According to MACE-MPA-0 (machine-learned potential), the Ag-Co compound AgCo in P-6m2 (remark: without LO-TO splitting) has a top zone-centre optical mode of 189 1/cm.